Computed values

With r²SCAN, we obtain for CaAu2 in Imma a hyperbolic window width ΔE of 0.00 eV, a chroma in the L*a*b* color space of 7, a CIE 1976 lightness (L*) of 79, a redness (a*) of -7, a CIE b* of 1 and a plasma energy (minimum over polarisation directions) of 4.57 eV.
With r²SCAN+rVV10, we obtain for Ag2IrI6 in R-3 a hyperbolic window width ΔE of 0.00 eV, a chroma in the L*a*b* color space of 4, a CIE 1976 lightness (L*) of 57, a redness (a*) of -1, a CIE b* of 3 and a plasma energy (minimum over polarisation directions) of 1.35 eV.
Calculations on VNi4P16 in C2/c with r²SCAN yield a hyperbolic window width ΔE of 0.00 eV, a chroma in the L*a*b* color space of 2, a CIE 1976 lightness (L*) of 77, a redness (a*) of -1, a CIE b* of 1 and an integrated solar absorptance A_sol of an optically flat surface of 49 %.
Calculations on Zr2B in R-3m with r²SCAN yield a hyperbolic window width ΔE of 0.00 eV, a chroma in the L*a*b* color space of 7, a CIE 1976 lightness (L*) of 81, a redness (a*) of 0.00, a CIE b* of 7 and a plasma energy (minimum over polarisation directions) of 2.50 eV.
With r²SCAN+rVV10, we obtain for HfCuSi2 in P4/nmm a hyperbolic window width ΔE of 0.00 eV, a chroma in the L*a*b* color space of 3, a CIE 1976 lightness (L*) of 77, a redness (a*) of 1, a CIE b* of 2 and a plasma energy (minimum over polarisation directions) of 3.73 eV.
With r²SCAN, we obtain for LiMg2Ir in Fm-3m a hyperbolic window width ΔE of 0.00 eV, a chroma in the L*a*b* color space of 4, a CIE 1976 lightness (L*) of 84, a redness (a*) of 1, a CIE b* of 4 and a plasma energy (minimum over polarisation directions) of 5.73 eV.
With r²SCAN, we obtain for Mg2CuAl3 in R-3m a hyperbolic window width ΔE of 0.00 eV, a chroma in the L*a*b* color space of 2, a CIE 1976 lightness (L*) of 90, a redness (a*) of 0.00, a CIE b* of -2 and a plasma energy (minimum over polarisation directions) of 5.58 eV.
With r²SCAN, we obtain for Li2SrSi in Pmmn a hyperbolic window width ΔE of 0.02 eV, a chroma in the L*a*b* color space of 7, a CIE 1976 lightness (L*) of 77, a redness (a*) of -2, a CIE b* of 6 and an integrated solar absorptance A_sol of an optically flat surface of 57 %.
Calculations on LiMg2In2 in Immm with r²SCAN yield a hyperbolic window width ΔE of 0.00 eV, a chroma in the L*a*b* color space of 2, a CIE 1976 lightness (L*) of 90, a redness (a*) of -2, a CIE b* of -2 and a plasma energy (minimum over polarisation directions) of 6.80 eV.
Calculations on CaPtB in P-6m2 with r²SCAN yield a hyperbolic window width ΔE of 1.00 eV, a chroma in the L*a*b* color space of 7, a CIE 1976 lightness (L*) of 76, a redness (a*) of -3, a CIE b* of -6 and a plasma energy (minimum over polarisation directions) of 2.94 eV.
With r²SCAN, we obtain for CaTl2Pb in P4mm a hyperbolic window width ΔE of 0.00 eV, a chroma in the L*a*b* color space of 4, a CIE 1976 lightness (L*) of 92, a redness (a*) of 0.00, a CIE b* of 4 and a plasma energy (minimum over polarisation directions) of 5.75 eV.
With r²SCAN, we obtain for ZrRu3C in Pm-3m a hyperbolic window width ΔE of 0.00 eV, a chroma in the L*a*b* color space of 7, a CIE 1976 lightness (L*) of 76, a redness (a*) of 1, a CIE b* of -6 and a plasma energy (minimum over polarisation directions) of 4.19 eV.
With r²SCAN, we obtain for AuSnSb in P63/mmc a hyperbolic window width ΔE of 0.00 eV, a chroma in the L*a*b* color space of 1, a CIE 1976 lightness (L*) of 92, a redness (a*) of 0.00, a CIE b* of -1 and a plasma energy (minimum over polarisation directions) of 5.44 eV.
With r²SCAN, we obtain for ZrCl in R-3m a hyperbolic window width ΔE of 0.00 eV, a chroma in the L*a*b* color space of 7, a CIE 1976 lightness (L*) of 65, a redness (a*) of 0.00, a CIE b* of -7 and an integrated solar absorptance A_sol of an optically flat surface of 65 %.
Calculations on YSe2 in P4/nmm with r²SCAN+rVV10 yield a hyperbolic window width ΔE of 1.72 eV, a chroma in the L*a*b* color space of 27, a CIE 1976 lightness (L*) of 62, a redness (a*) of 18, a CIE b* of 20 and a plasma energy (minimum over polarisation directions) of 0.22 eV.
Calculations on CuHg2Se in R-3m with r²SCAN+rVV10 yield a hyperbolic window width ΔE of 1.20 eV, a chroma in the L*a*b* color space of 4, a CIE 1976 lightness (L*) of 66, a redness (a*) of -4, a CIE b* of -1 and a plasma energy (minimum over polarisation directions) of 3.96 eV.
With r²SCAN, we obtain for HfNbB4 in P6/mmm a hyperbolic window width ΔE of 0.00 eV, a chroma in the L*a*b* color space of 12, a CIE 1976 lightness (L*) of 78, a redness (a*) of 5, a CIE b* of 11 and a plasma energy (minimum over polarisation directions) of 6.64 eV.
Calculations on Hg2GeSe in P-3m1 with r²SCAN+rVV10 yield a hyperbolic window width ΔE of 0.28 eV, a chroma in the L*a*b* color space of 6, a CIE 1976 lightness (L*) of 77, a redness (a*) of 6, a CIE b* of 0.00 and a plasma energy (minimum over polarisation directions) of 1.38 eV.
With r²SCAN, we obtain for B2 MgAu in Pm-3m a hyperbolic window width ΔE of 0.00 eV, a chroma in the L*a*b* color space of 0.00, a CIE 1976 lightness (L*) of 95, a redness (a*) of 0.00, a CIE b* of 0.00 and a plasma energy (minimum over polarisation directions) of 9.00 eV.
Calculations on Ca3In in Fm-3m with r²SCAN yield a hyperbolic window width ΔE of 0.00 eV, a chroma in the L*a*b* color space of 7, a CIE 1976 lightness (L*) of 82, a redness (a*) of 0.00, a CIE b* of 7 and a plasma energy (minimum over polarisation directions) of 3.32 eV.
With r²SCAN+rVV10, we obtain for BiSbTe in P3m1 a hyperbolic window width ΔE of 0.00 eV, a chroma in the L*a*b* color space of 4, a CIE 1976 lightness (L*) of 88, a redness (a*) of -1, a CIE b* of -4 and an integrated solar absorptance A_sol of an optically flat surface of 35 %.
Calculations on BaMgIn3 in I-4m2 with r²SCAN+rVV10 yield a hyperbolic window width ΔE of 0.00 eV, a chroma in the L*a*b* color space of 3, a CIE 1976 lightness (L*) of 79, a redness (a*) of 2, a CIE b* of -3 and a plasma energy (minimum over polarisation directions) of 2.85 eV.
Calculations on AgIrO3 in Cmcm with r²SCAN yield a hyperbolic window width ΔE of 0.12 eV, a chroma in the L*a*b* color space of 25, a CIE 1976 lightness (L*) of 59, a redness (a*) of 2, a CIE b* of 25 and a plasma energy (minimum over polarisation directions) of 0.84 eV.
With r²SCAN, we obtain for SrSb2 in P21/m a hyperbolic window width ΔE of 0.00 eV, a chroma in the L*a*b* color space of 4, a CIE 1976 lightness (L*) of 74, a redness (a*) of 0.00, a CIE b* of -4 and an integrated solar absorptance A_sol of an optically flat surface of 53 %.